First-principles data

## Si(110) with adsorbed H covering the rest of the surface, band of the Si-H stretch of SiH bonded to three Si (one mode per cell) at the reacting site after the step Si2H5* → SiH* + SiH4(g) (at two bonded surface atoms (Si-Si2H5 and Si-H)), simulation cell of 1.3 nm²
r2SCAN+rVV10 results
remark: not checked against measurements; this method's intensities are noisy on Si and Ge, and weak ones by twofold or more; the product may have lower forms
IR intensity per cell with the field normal to the surface: 6.0 km/mol